- trigonal MgGeN2 (space group P3m1, #156): WC volume per atom 12.0 A^3/atom
- tetragonal TiWIr2 (space group P4/mmm, #123): MACE-MPA-0 (machine-learned potential) volume per atom 14.9 A^3/atom